{"compound": "zinc-blende InP", "space_group": "F-43m", "system": "interstitial Al, charge +3, no free-carrier scattering, 1e20 defects/cm³", "method": "r2SCAN + T-matrix and Boltzmann transport", "remark": "this method missed its lab check on dopants that give free carriers; the defect's scattering is probably a little low", "lattice thermal conductivity at 200 K [W/(m K)]": 33.0, "lattice thermal conductivity at 400 K [W/(m K)]": 18.2, "lattice thermal conductivity at 600 K [W/(m K)]": 12.8}
{"compound": "4H-carborundum", "system": "hafnium incorporated on the carbon sublattice, 4H structure, orientationally averaged, 1×10²⁰ neutral defects per cm³, hafnium relaxed away from the hexagonal carbon site, resembling an interstitial-vacancy complex", "method": "PBEsol (partly with r2SCAN force constants) + T-matrix and Boltzmann transport", "remark": "the same calculation in r2SCAN missed its lab check; from a small supercell, whose images affect the defect strongly; rough, as it relaxed to another structure than r2SCAN's; that move may be an artifact of one k-point; rough, as its distortion may be an artifact of one k-point", "lattice thermal conductivity at 200 K [W/(m K)]": 99.0, "lattice thermal conductivity at 400 K [W/(m K)]": 65.5, "lattice thermal conductivity at 600 K [W/(m K)]": 52.0}